Simulation summary

crystal & system & functional & remark & result \\
\hline
adsorbed PH$_3$ on the Si-terminated (011) facet of IrSi (axes chosen so that b < a < c) & - & optB88-vdW//rev-vdW-DF2 & the same calculation in rev-vdW-DF2 missed its lab check & adsorption energy (negative if bound) -1.19 eV \\
t-ZrO$_2$:Sr (P42/nmc) with 6.25% Sr on the cation sublattice and 3.12% charge-compensating V_O on the O sublattice & clamped to the polar phase's (111) plane at 0% biaxial strain, in its own lowest orientation, one quasi-random Zr30Sr2O62 cell & PBEsol & the same calculation in r2SCAN+rVV10 missed its lab check & mean static permittivity (at fixed strain) 43.1; static permittivity normal to the film (at fixed strain, with its fourfold axis at about 55° to the film's normal) 36.1; lowest principal static permittivity (at fixed strain) 27.3; middle principal static permittivity (at fixed strain) 47.0; highest principal static permittivity (at fixed strain) 54.9 \\
O vacancy with added H near the amorphous Al$_2$O$_3$/amorphous In$_3$GaZn$_2$O$_8$ interface & 0.4 Å into the amorphous Al2O3 from interface 2 & HSE06 & one site in one model & net spin moment (charge state +1) 0.00 μB; length of the H atom's shortest bond, to Al (charge state +1) 1.621 Å; intrinsic atomic orbital (IAO) charge of the H atom (charge state +1) -0.26 e \\
bilayer MoS$_2$ (0° twist, halfway between AbA BcB and AbA CaC) & under a vertical pressure of 1 GPa, sites lettered from the bottom, anions in capitals & LDA & not checked against measurements & energy (enthalpy) relative to AbA BcB stacking 27.00 meV per unit cell; interlayer spacing between the facing atomic planes 2.921 Å \\
adsorbed Cu monomer on ML 1T-HfS$_2$ & unreacted with the surface & rev-vdW-DF2 & the same calculation in r2SCAN+rVV10 missed its lab check & binding energy against the free atom (positive if bound) 2.59 eV \\
ligand dissociation step Ru(acac)(CO)$_2$(ad) → acac(ad) + Ru(CO)$_2$(ad) on the (0001) facet of Ru & acac: acetylacetonate & RPBE//rev-vdW-DF2 & - & activation barrier from the adsorbed reactant 0.85 eV \\
α-quartz SiO2(0001) with 9.7 geminal silanols per nm², after adsorbing 1.4 HCl per nm² & 1.44 nm² cell & HSE06//r2SCAN+rVV10 & - & highest occupied level of the slab (relative to vacuum) -9.17 eV; lowest unoccupied level of the slab (relative to vacuum) -1.87 eV \\
h-BN-like AlN with 50% Cr substitution on the cation sublattice, layers constrained to be planar & stress-free, one quasi-random Al24Cr24N48 cell & r2SCAN+rVV10 & not checked against measurements; an electronic state is unsure; a structure has almost no gap, so the k-mesh may be too coarse; sensitive to the k-mesh or electronic state & energy relative to the wurtzite phase -17.5 meV per formula unit \\
fluorinated anatase TiO$_2$(101) (10.3 F nm⁻²) & reaction Ti* + 4 F* + 3 Al(CH3)3(g) → Ti vacancy + TiF(CH3)3(g) + 3 AlF(CH3)2(g) at a top Ti atom (originally bonded to 4 O and 2 F), 1.16 nm² cell & RPBE//r2SCAN+rVV10 & r2SCAN+rVV10 missed its lab check on which materials etch & overall reaction energy per atom removed 1.70 eV \\
underdense amorphous InGaZnO$_4$ of density 4.75 g/cm³ & Ga atom (neighbours O at 1.81, 1.89 and 1.97 Å; H at 1.53 Å; nearest metal In at 3.09 Å; 1.53 Å from the defect) at interstitial H (charge -1; as H on metal; nearest metals Ga at 1.5 Å, Ga at 3.2 Å and In at 4.0 Å) & HSE06 ΔSCF on r2SCAN geometries & not checked against measurements; a learned potential made the glass; usually not the lowest form at this charge; without the cell's charged background, about 0.2 eV higher per unit of positive charge & core-level Ga 2p binding-energy shift (relative to its element's mean in the defect-free film) -0.06 eV \\
clean W(110) & reaction Hf(OiPr)4 → C12H27HfO4* + H* (by C-H scission; Hf(OiPr)4 = tetraisopropoxohafnium) at a full inhibitor layer of bis(dimethylamino)dimethylsilane (bound by SiMe2(NMe2)2 → SiC4H12N* + C2H6N*; 1.3 per nm²), 1.48 nm² cell, gas at 10 Pa & transition-state theory on optB88-vdW//r2SCAN+rVV10 & not checked against measurements; an unconfirmed saddle; assumes that the H is carried off; the inhibitors move aside, over an unknown barrier; with estimated vibrations & log10 of the net rate per site in s⁻¹, ignoring competing reactions (150 °C) -8.8; log10 of the net rate per site in s⁻¹, ignoring competing reactions (250 °C) -8.4; log10 of the net rate per site in s⁻¹, ignoring competing reactions (350 °C) -8.0 \\
β-Si3N4(0001) with 6.0 NH2 and 6.0 NH per nm² & Al atom (in CH5AlN; bonded to N and C, and to 3 N of the surface) of the adsorbed product of the step N-AlMe2* + NH3 → N-AlMe(NH2)* + CH4 (earlier: AlMe3 monomer binds at N-H and loses Me as CH4), coverage 0.67 per nm² & PBEsol ΔSCF on r2SCAN+rVV10 geometries & not checked against measurements; the product may have lower forms & core-level Al 2p3/2 binding-energy shift (relative to Al bonded to 3 C in gaseous AlMe3) -2.42 eV \\
amorphous In-Zn oxide (In:Zn = 2:1) & O atom (bonded to 3 In and 1 Zn; 2.77 Å from the defect) at interstitial H (charge -1; as a hydroxyl; nearest metals Zn at 2.3 Å, Zn at 2.5 Å, In at 2.7 Å, In at 2.9 Å and In at 2.9 Å) & LAK on r2SCAN geometries & such values missed their lab check; a learned potential made the glass; it may ionize in a larger cell; metals trap two of the electrons, and in HSE06 such forms are almost never as stable as charge +1; includes a lasting rearrangement of the glass & quadrupole coupling C_Q of ¹⁷O 0.41 MHz \\
4H-carborundum & Ag incorporated on the Si sublattice, on the hexagonal site of Si, net spin 1 μB at charge -2 and 0 μB at charge -3, in a metastable form at charge -3 & DD-r2SCAN & such values missed their lab check & vertical emission energy if radiative (electron capture at charge -2) 0.53 eV; vertical photoionization energy (electron release from charge -3) 1.08 eV; vertical emission energy if radiative (hole capture at charge -3) 2.43 eV; vertical photoionization energy (hole release from charge -2) 2.98 eV \\
freestanding ZrO$_2$ membrane with (101) faces and 8 cation layers, derived from the polar oIII polymorph (Pca2_1) & polar axis c, with 5 H2O taken up on each face per 37 Å² cell & r2SCAN+rVV10 & not checked against measurements; it may have no barrier to the lower form; some molecules are loosely bound and turn easily; sensitive to the arrangement of H; only metastable; the k-mesh can miss a band edge & electron affinity (from the bulk band edge, polarization's positive face) 0.22 eV; electron affinity (from the bulk band edge, polarization's negative face) 3.80 eV \\
the reaction SiHOC(CF3)(CHC(CF3)(O))* → hfac* + SiH* on Cu(111) & hfac: hexafluoroacetylacetonate & harmonic transition-state theory on rev-vdW-DF2 & this method missed its lab check on barriers & log10 of the forward rate constant in s⁻¹ (200 °C) 8.0; log10 of the forward rate constant in s⁻¹ (300 °C) 9.0; log10 of the forward rate constant in s⁻¹ (400 °C) 9.7; log10 of the backward rate constant in s⁻¹ (300 °C, per site at unit coverages) 11.6 \\